DFT results

[r2SCAN] TiMo3CN3 (P3m1, trigonal): lattice parameter a = 2.876 Å, unit-cell parameter c = 11.21 Å
[PBE] (11-20) ordered Ga0.6Al0.4P surface (R3m, rhombohedral), 3.9 Å thick film: surface formation energy = 0.63 J m-2
[HSE06@PBE] MoSeTe (P3m1, trigonal), sheet, 2-layer-thick film: theoretical energy band gap = 1.16 eV
[PET-OMAD-S (machine-learned potential)] NaLiGe2Si2N6 (Cm, monoclinic): speed of sound (shear waves, polycrystal) = 4.827 km/s, Debye temperature from elastic constants = 715.5 K
[LDA] matlockite-type PbFBr, sheet, 2-layer-thick film: VBM depth below vacuum = 7.26 eV
[MS2] Al2BP3 (P3m1, trigonal), Se_P (next to 4 Al), 16.7% Se-doped: theoretical widest band gap in the vicinity of the Fermi level = 0.643 eV, theoretical E_gap (HOMO-LUMO) = 0.000 eV
[r²SCAN+SOC] MoRu3 (P63/mmc, hexagonal): N(E) within ~0.4 eV of E_F = 0.908 states/eV per atom
[PBE] Mn3Si (Fm-3m, cubic), neutral V_Mn (next to 4 Mn and 4 Si), 32-atom supercell (remark: doubtful): average outward movement of the atoms coordinating the defect site = -0.119 Å, maximum host-atom displacement = 0.190 Å
[PBE] PdPt3SiGe3 (I4mm, tetragonal): volume per atom = 16.0 Å³/atom
[PET-OMat-S+D3(BJ) (machine-learned potential)] Zn3SeTe2 (Cm): G_H = 22.25 GPa, polycrystalline Young's modulus (Hill) = 58.37 GPa, ν_H = 0.312
[PBEsol] Hf2ZrSe6, Ta substituting for Hf in a sheet, 25% Ta (remark: doubtful): total spin moment m_s of the cell = 0.318 Bohr magnetons, maximum atom-resolved spin moment = 0.092 Bohr magnetons
[PBEsol] Cd3Se2Te (Cmc21, orthorhombic), Sb_Se, substituted fraction x = 1/12 (remark: doubtful): total spin moment m_s of the cell = 0.500 Bohr magnetons, maximum atom-resolved spin moment = 0.085 Bohr magnetons
[PBEsol+D3] ordered GaSb0.5As0.5 (P4mm, tetragonal), sheet, 3-layer-thick film (remark: doubtful): WF = 4.88 eV
[PBE] Ge3Si5 (Pmm2), neutral Ge vacancy (site 3 of 3), 32-atom cell, Ge-rich (remark: doubtful: it includes the strain energy of another functional's geometry): formation enthalpy = 3.07 eV
[LDA] SnGeSb4Se8 (Cm, monoclinic) (remark: doubtful: it includes the strain energy of another functional's geometry): formation energy from the elements = -0.29 eV atom⁻¹
[PET-OMat-S (machine-learned potential)] ordered W0.5Mo0.5 (Ama2, orthorhombic): formation energy from the elements = 0.13 eV atom⁻¹